At the PBEsol level, GaSiO3 [P-31m] shows an effective mass of electrons of 0.37 m0.

At the PBEsol level, Ti₃HfGe₂C₆ [P3m1] (remark: doubtful) shows an effective mass of electrons of 0.60 m0.

At the LAK level, Al₅PAs₃Sb [Imm2] (remark: doubtful) shows an effective mass of electrons of 0.38 m0.

At the LDA level, WCa₂SeO₈ [I4̄] shows an effective mass of electrons of 1.24 m0.

At the PBEsol level, BaPbSn2F8 [Imm2] shows an effective mass of electrons of 1.23 m0.

According to LDA, HgBaRbSb [F4̄3m] has an effective mass of electrons of 0.16 m0.

According to LDA, SnCaN₂ [I4̄2d] has an effective mass of electrons of 0.24 m0.

At the PBEsol level, ZnCdSi₂P₄ [I4̄] shows an effective mass of electrons of 0.46 m0.

According to LMBJ, Ta₂NaKO₆ [Fm3̄m] (remark: doubtful) has an effective mass of electrons of 0.54 m0.

At the SOGGA11 level, Be₂SrP₂ [I4/mmm] shows an effective mass of electrons of 0.29 m0.

According to r2SCAN, YBiS3 [P21/m] has an effective mass of electrons of 0.65 m0.

At the HLE16 level, CuAgCdSiSe2Te2 [P1] shows an effective mass of electrons of 0.17 m0.

At the r2SCAN level, ZnCa₄Se₅ [R3̄m] shows an effective mass of electrons of 0.54 m0.

According to PBEsol, Y₂CS [R3m] (remark: doubtful: the gap is so narrow that the bands may be inverted) has an effective mass of electrons of 0.16 m0.

According to r2SCAN, MgV2S5O [Cm] (remark: doubtful) has an effective mass of electrons of 2.59 m0.

At the LDA level, TaRbSI₄ [C2] shows an effective mass of electrons of 0.68 m0.